First-principles data

According to LDA, ScGa4Al3N8 [Pm] (remark: doubtful: it includes the strain energy of another functional's geometry) has a ΔE$_{f}$ of -1.43 eV per atom.
At the PBE level, Fe21Pb2Ge6 [Fm-3m] shows a ΔE$_{f}$ of 0.22 eV per atom.
According to PBE, MnGeSb2TeSe4 [Cm] has a ΔE$_{f}$ of -0.20 eV per atom.
According to TPSS, CoPtPAs [Pmm2] (remark: doubtful: it includes the strain energy of another functional's geometry) has a ΔE$_{f}$ of -0.19 eV per atom.